DFT results

## cubic GeOsV6 (Pm-3), uniaxially strained by +1.5% along [110]
revPBE results
theoretical band gap: 0.00 eV

## trigonal C3GeSi3Sn (P3m1)
TPSS results
theoretical band gap: 0.00 eV